Computed values

tetragonal Au4Ga3InLa2 (space group P-4m2, no. 115)
functional: DFT (r2SCAN)
lattice constant a: 4.495 Å
lattice constant c: 10.72 Å

ZrTiN2 (space group C2), W substituting for Ti (site 2 of 3), 1 in 8
functional: DFT (PBEsol)
lattice constant a: 10.78 Å
lattice constant b: 6.236 Å
lattice constant c: 5.373 Å
mean distance from the doped site to its 6 nearest neighbours: 2.172 Å
change in volume per atom: 0.209 %

monoclinic Ag2GeS3 (space group Cm, no. 8), beryllium-for-germanium substitution, 1 in 6
functional: DFT (r2SCAN)
lattice constant a: 6.994 Å
lattice constant b: 11.62 Å
lattice constant c: 6.443 Å
mean distance from the doped site to its 4 nearest neighbours: 2.117 Å
change in volume per atom: -2.471 %

orthorhombic Au2Nb2Ta (space group Fmmm, no. 69)
functional: DFT (r2SCAN)
lattice constant a: 4.804 Å
lattice constant b: 4.805 Å
lattice constant c: 15.30 Å
density: 14.31 g/cm³
mean distance to the nearest neighbour: 2.841 Å
mean distance from Nb to its 14 nearest neighbours: 3.036 Å